Simulation summary

gaseous ReO2Me, name: methyldioxorhenium / G0W0@ωB97X-D3(BJ)//ωB97X-D3(BJ) (remark: not checked against measurements) / binding energy of occupied level 1 (counted from the highest, with levels of like energy grouped): 9.0 eV / binding energy of occupied level 2 (counted from the highest, with levels of like energy grouped): 11.7 eV / binding energy of occupied level 3 (counted from the highest, with levels of like energy grouped): 11.9 eV / binding energy of occupied level 4 (counted from the highest, with levels of like energy grouped): 13.0 eV / binding energy of occupied level 5 (counted from the highest, with levels of like energy grouped): 13.7 eV / binding energy of occupied level 6 (counted from the highest, with levels of like energy grouped): 14.0 eV
gaseous AsO(OH)2, name: dihydroxooxoarsenic / G0W0@ωB97X-D3(BJ)//ωB97X-D3(BJ) (remark: not checked against measurements) / binding energy of occupied level 1 (counted from the highest, with levels of like energy grouped): 10.5 eV / binding energy of occupied level 2 (counted from the highest, with levels of like energy grouped): 11.3 eV / binding energy of occupied level 3 (counted from the highest, with levels of like energy grouped): 11.5 eV / binding energy of occupied level 4 (counted from the highest, with levels of like energy grouped): 11.9 eV / binding energy of occupied level 5 (counted from the highest, with levels of like energy grouped): 12.2 eV / binding energy of occupied level 6 (counted from the highest, with levels of like energy grouped): 12.9 eV
gaseous Al(vinyl), name: vinylaluminium / G0W0@ωB97X-D3(BJ)//ωB97X-D3(BJ) / binding energy of occupied level 1 (counted from the highest, with levels of like energy grouped): 8.1 eV
gaseous NH3, name: ammonia / G0W0@ωB97X-D3(BJ)//ωB97X-D3(BJ) / binding energy of occupied level 1 (counted from the highest, with levels of like energy grouped): 10.9 eV / binding energy of occupied level 2 (counted from the highest, with levels of like energy grouped): 16.6 eV
gaseous Ir(CO)3, name: tricarbonyliridium / G0W0@ωB97X-D3(BJ)//ωB97X-D3(BJ) (remark: not checked against measurements) / binding energy of occupied level 1 (counted from the highest, with levels of like energy grouped): 7.8 eV / binding energy of occupied level 2 (counted from the highest, with levels of like energy grouped): 8.6 eV / binding energy of occupied level 3 (counted from the highest, with levels of like energy grouped): 9.4 eV / binding energy of occupied level 4 (counted from the highest, with levels of like energy grouped): 9.8 eV / binding energy of occupied level 5 (counted from the highest, with levels of like energy grouped): 10.5 eV / binding energy of occupied level 6 (counted from the highest, with levels of like energy grouped): 10.7 eV
gaseous P(O)H2, name: dihydridooxophosphorus / G0W0@ωB97X-D3(BJ)//ωB97X-D3(BJ) (remark: not checked against measurements) / binding energy of occupied level 1 (counted from the highest, with levels of like energy grouped): 9.9 eV / binding energy of occupied level 2 (counted from the highest, with levels of like energy grouped): 11.5 eV / binding energy of occupied level 3 (counted from the highest, with levels of like energy grouped): 11.9 eV / binding energy of occupied level 4 (counted from the highest, with levels of like energy grouped): 12.4 eV / binding energy of occupied level 5 (counted from the highest, with levels of like energy grouped): 13.8 eV / binding energy of occupied level 6 (counted from the highest, with levels of like energy grouped): 14.3 eV
gaseous YCl2(OMe), name: dichloro(methoxo)yttrium / G0W0@ωB97X-D3(BJ)//ωB97X-D3(BJ) (remark: not checked against measurements) / binding energy of occupied level 1 (counted from the highest, with levels of like energy grouped): 10.9 eV / binding energy of occupied level 2 (counted from the highest, with levels of like energy grouped): 11.1 eV / binding energy of occupied level 3 (counted from the highest, with levels of like energy grouped): 11.4 eV / binding energy of occupied level 4 (counted from the highest, with levels of like energy grouped): 11.5 eV / binding energy of occupied level 5 (counted from the highest, with levels of like energy grouped): 12.0 eV / binding energy of occupied level 6 (counted from the highest, with levels of like energy grouped): 12.3 eV
gaseous IrO(OH)2, name: dihydroxooxoiridium / G0W0@ωB97X-D3(BJ)//ωB97X-D3(BJ) (remark: not checked against measurements) / binding energy of occupied level 1 (counted from the highest, with levels of like energy grouped): 9.4 eV / binding energy of occupied level 2 (counted from the highest, with levels of like energy grouped): 9.7 eV / binding energy of occupied level 3 (counted from the highest, with levels of like energy grouped): 9.9 eV / binding energy of occupied level 4 (counted from the highest, with levels of like energy grouped): 10.0 eV / binding energy of occupied level 5 (counted from the highest, with levels of like energy grouped): 10.3 eV / binding energy of occupied level 6 (counted from the highest, with levels of like energy grouped): 12.3 eV
gaseous Y(SMe)3, name: tris(methanethiolato)yttrium / G0W0@ωB97X-D3(BJ)//ωB97X-D3(BJ) (remark: not checked against measurements) / binding energy of occupied level 1 (counted from the highest, with levels of like energy grouped): 8.9 eV / binding energy of occupied level 2 (counted from the highest, with levels of like energy grouped): 9.1 eV / binding energy of occupied level 3 (counted from the highest, with levels of like energy grouped): 9.5 eV / binding energy of occupied level 4 (counted from the highest, with levels of like energy grouped): 9.7 eV / binding energy of occupied level 5 (counted from the highest, with levels of like energy grouped): 12.4 eV / binding energy of occupied level 6 (counted from the highest, with levels of like energy grouped): 15.0 eV
gaseous HfH2, name: hafnium dihydride / G0W0@ωB97X-D3(BJ)//ωB97X-D3(BJ) (remark: not checked against measurements; spin-contaminated) / binding energy of occupied level 1 (counted from the highest, with levels of like energy grouped): 7.1 eV / binding energy of occupied level 2 (counted from the highest, with levels of like energy grouped): 10.3 eV / binding energy of occupied level 3 (counted from the highest, with levels of like energy grouped): 11.7 eV
gaseous ZrCpH2, name: (cyclopentadienyl)dihydridozirconium / G0W0@ωB97X-D3(BJ)//ωB97X-D3(BJ) (remark: not checked against measurements) / binding energy of occupied level 1 (counted from the highest, with levels of like energy grouped): 6.6 eV / binding energy of occupied level 2 (counted from the highest, with levels of like energy grouped): 9.2 eV / binding energy of occupied level 3 (counted from the highest, with levels of like energy grouped): 9.6 eV / binding energy of occupied level 4 (counted from the highest, with levels of like energy grouped): 9.8 eV / binding energy of occupied level 5 (counted from the highest, with levels of like energy grouped): 10.1 eV / binding energy of occupied level 6 (counted from the highest, with levels of like energy grouped): 13.6 eV
gaseous IrCl2(OH), name: dichloro(hydroxo)iridium / G0W0@ωB97X-D3(BJ)//ωB97X-D3(BJ) (remark: not checked against measurements; a ground state's spin is unsure) / binding energy of occupied level 1 (counted from the highest, with levels of like energy grouped): 9.3 eV / binding energy of occupied level 2 (counted from the highest, with levels of like energy grouped): 9.6 eV / binding energy of occupied level 3 (counted from the highest, with levels of like energy grouped): 12.0 eV / binding energy of occupied level 4 (counted from the highest, with levels of like energy grouped): 12.5 eV / binding energy of occupied level 5 (counted from the highest, with levels of like energy grouped): 12.9 eV / binding energy of occupied level 6 (counted from the highest, with levels of like energy grouped): 13.1 eV
gaseous RuF(NH2), name: amidofluororuthenium / G0W0@ωB97X-D3(BJ)//ωB97X-D3(BJ) (remark: not checked against measurements) / binding energy of occupied level 1 (counted from the highest, with levels of like energy grouped): 9.0 eV / binding energy of occupied level 2 (counted from the highest, with levels of like energy grouped): 9.3 eV / binding energy of occupied level 3 (counted from the highest, with levels of like energy grouped): 9.3 eV / binding energy of occupied level 4 (counted from the highest, with levels of like energy grouped): 9.8 eV / binding energy of occupied level 5 (counted from the highest, with levels of like energy grouped): 11.0 eV / binding energy of occupied level 6 (counted from the highest, with levels of like energy grouped): 11.3 eV
gaseous BMe3(NMe3), name: trimethyl(trimethylamine)boron / G0W0@ωB97X-D3(BJ)//ωB97X-D3(BJ) / binding energy of occupied level 1 (counted from the highest, with levels of like energy grouped): 9.7 eV / binding energy of occupied level 2 (counted from the highest, with levels of like energy grouped): 10.8 eV / binding energy of occupied level 3 (counted from the highest, with levels of like energy grouped): 12.3 eV / binding energy of occupied level 4 (counted from the highest, with levels of like energy grouped): 13.3 eV / binding energy of occupied level 5 (counted from the highest, with levels of like energy grouped): 13.8 eV / binding energy of occupied level 6 (counted from the highest, with levels of like energy grouped): 14.1 eV
gaseous BCl2(StBu), name: (tert-butanethiolato)dichloroborane / G0W0@ωB97X-D3(BJ)//ωB97X-D3(BJ) / binding energy of occupied level 1 (counted from the highest, with levels of like energy grouped): 9.8 eV / binding energy of occupied level 2 (counted from the highest, with levels of like energy grouped): 11.0 eV / binding energy of occupied level 3 (counted from the highest, with levels of like energy grouped): 11.5 eV / binding energy of occupied level 4 (counted from the highest, with levels of like energy grouped): 11.9 eV / binding energy of occupied level 5 (counted from the highest, with levels of like energy grouped): 12.6 eV / binding energy of occupied level 6 (counted from the highest, with levels of like energy grouped): 13.3 eV
gaseous [CuI]2, name: copper monoiodide dimer / G0W0@ωB97X-D3(BJ)//ωB97X-D3(BJ) (remark: not checked against measurements) / binding energy of occupied level 1 (counted from the highest, with levels of like energy grouped): 8.8 eV / binding energy of occupied level 2 (counted from the highest, with levels of like energy grouped): 8.9 eV / binding energy of occupied level 3 (counted from the highest, with levels of like energy grouped): 9.0 eV / binding energy of occupied level 4 (counted from the highest, with levels of like energy grouped): 9.7 eV / binding energy of occupied level 5 (counted from the highest, with levels of like energy grouped): 10.1 eV / binding energy of occupied level 6 (counted from the highest, with levels of like energy grouped): 10.2 eV